Calculated properties

compound	symmetry	case	method	remark	result
IrSi	Pnma	bound O–vacancy pair, with the vacancy on the Ir site,, O adjacent to 2 Si and 1 Ir, including the cost of creating the Ir vacancy, relative to gas-phase O2 and pure iridium	r2SCAN+rVV10 on rescaled r2SCAN geometries	not checked against measurements	solution energy (without zero-point energy) -0.45 eV; solution energy (with zero-point energy from r2SCAN) -0.41 eV
pristine TiN(100)	-	reaction [C6H6N]* + Zr(NMe2)4 → NMe2* + [C6H6N]Zr(NMe2)3* (Zr(NMe2)4 = tetrakis(dimethylamido)zirconium) at a full inhibitor layer of aniline (bound by aniline → C6H6N* + ½ H2; 4.5 per nm²), less one molecule per cell,, slab cell with a surface area of 1.78 nm²	optB88-vdW//r2SCAN+rVV10	not checked against measurements; an unconfirmed saddle	transition-state energy (relative to the separated reactants) 0.59 eV; activation barrier (from the adsorbed state) 1.58 eV
near-surface outward diffusion of atomic C in the Si-terminated TaSi2(10-12) slab	-	C_sub → C_ads at 1.0 atoms nm⁻², minimum-energy sites, subsurface site taken within the first 2.15 Å	BEEF-vdW on rescaled rev-vdW-DF2 geometries	not checked against measurements	overall barrier (without zero-point energy) 0.55 eV
yttrium-doped wurtzite GaN (25% of cation sites)	-	unstressed single-domain crystal, disorder represented by a single Ga36Y12N48 quasirandom cell	PBEsol	not checked against measurements	piezoelectric constant e33 1.68 C/m²; piezoelectric constant e31 -0.64 C/m²; piezoelectric constant e15 -0.34 C/m²; piezoelectric constant e31,f of a clamped film -1.44 C/m²
gas-phase dissociation SiF2(OiPr)⁻ → SiF2 + OiPr⁻	-	-	ωB97M-V//ωB97X-D3(BJ)	not checked against measurements	dissociation energy at 0 K 3.18 eV
the gas-phase ligand exchange Rh(CH2CHCH2)3 + Al(CH3)2Cl → Rh(CH2CHCH2)2Cl + Al(CH2CHCH2)(CH3)2	-	-	transition-state theory with Eckart tunneling on PW6B95-D3(BJ)//ωB97X-D3(BJ)	not checked against measurements; in ωB97M-V at 300 °C it's limited by the products' separation, so only an upper bound	log10 of the rate constant in cm³ molecule⁻¹ s⁻¹ (100 °C, high-pressure limit) -23.4; log10 of the rate constant in cm³ molecule⁻¹ s⁻¹ (200 °C, high-pressure limit) -20.2; log10 of the rate constant in cm³ molecule⁻¹ s⁻¹ (300 °C, high-pressure limit) -18.2; log10 of the rate constant in cm³ molecule⁻¹ s⁻¹ (400 °C, high-pressure limit) -17.3
adsorbate-free Si(100) with p(2×2) dimer buckling	-	reaction SiHCl3 → SiHCl2* + Cl*, slab cell with a surface area of 1.18 nm²	HSE06-D3(BJ)//r2SCAN+rVV10	not checked against measurements	reaction energy (from the separated reactants to the adsorbed products) -2.66 eV
freestanding Hf0.5Zr0.5O2 membrane with (110) faces and 6 cation layers, derived from the tetragonal P42/nmc polymorph	-	3.6 x 3.6 x 5.2 Å reference cell for hkl, interleaved Hf and Zr planes, top and bottom surfaces each with 1 NH3 adsorbed per 26 Å² cell	one-shot HSE06 on r2SCAN+rVV10 orbitals and geometries	not checked against measurements; it may have no barrier to the lower form; sensitive to the arrangement of H; only metastable	change in ionisation energy from the bare film (from the bulk band edge, mean of both faces) -1.45 eV
amorphous indium-zinc oxide (1:3 In:Zn)	-	In atom (bonded to 6 O at 2.11 to 2.29 Å), defect-free, melt-quenched sample 4	r2SCAN	such values missed their lab check, which had only other elements; a learned potential made the glass	quadrupole coupling C_Q of ¹¹⁵In 141 MHz; field-gradient asymmetry η 0.72
[Co(H2PO2)(H2O)5]+ (solvent: water)	-	octahedral, quartet, ligand bound by 1 O; ligand, in any protonation state: hypophosphite	B3LYP-D4/C-PCM with no outer waters	-	highest harmonic wavenumber 3829 cm-1
diffusion of the interstitial N along the Σ5 (310)[001] symmetric tilt grain boundary in L12 Al3Sc	-	-	PBEsol	not checked against measurements	migration barrier (along [001]) 0.98 eV; migration barrier (along [1-30]) 1.78 eV; migration barrier in the easiest direction minus the bulk's -0.12 eV; migration barrier in the easiest direction minus the bulk's, plus the segregation energy -1.13 eV
gaseous Mo(NH2)2	-	name: diamidomolybdenum	ωB97M-V without VV10//ωB97X-D3(BJ)	not checked against measurements	mean static electronic polarizability 10.8 Å³
bare Mo(110) against β-Si3N4(0001) with OH and NH densities of 6.0 and 6.0 nm⁻²	-	initial uptake of tetrakis(dimethylamido)molybdenum with no inhibitor, precursor supplied at 10 Pa	transition-state theory on rev-vdW-DF2//r2SCAN+rVV10 (no better than guessing on published processes)	this method missed its lab check on sticking probabilities; first steps on ideal surfaces, not a film's selectivity; the slab has a lower form; this approach missed its lab check on selectivity; uptake on Mo(110) may be too high; uptake on hydroxylated Si3N4 is rough	log10 of the uptake rate on Mo(110) over that on hydroxylated Si3N4 (150 °C) 6.6; log10 of the uptake rate on Mo(110) over that on hydroxylated Si3N4 (250 °C) 6.9; log10 of the uptake rate on Mo(110) over that on hydroxylated Si3N4 (350 °C) 7.0
MoO2(NH)Br2* → MoO2(NH)Br* + Br* on the Mo/N-terminated β-Mo2N(001) surface	-	-	optB88-vdW//rev-vdW-DF2	the same calculation in rev-vdW-DF2 missed its lab check	activation barrier from the adsorbed reactant 0.02 eV
free pair of neutral phosphorus and thallium atoms	-	lowest-lying state found, measured from the free-atom dissociation limit	scalar-relativistic CCSD(T)	not checked against measurements	interaction energy (0.5 Å apart) 1760.0 eV; interaction energy (0.6 Å apart) 996.0 eV; interaction energy (0.7 Å apart) 600.8 eV; interaction energy (0.8 Å apart) 366.6 eV; interaction energy (0.9 Å apart) 225.1 eV
the second intermediate in the aqueous cleavage of the Si-N bond of SiF3-NH2 (a cluster model of silicon nitride) by acid hydrolysis with H3O⁺	-	3 further explicit waters, etchant at 1 mol/L, associative path; at this point: adduct	B3LYP-D4/C-PCM	-	Si-N distance (bond to the leaving group) 1.906 Å; Si-O distance (new bond) 1.757 Å; angle between the new bond and the bond to the leaving group 177 degrees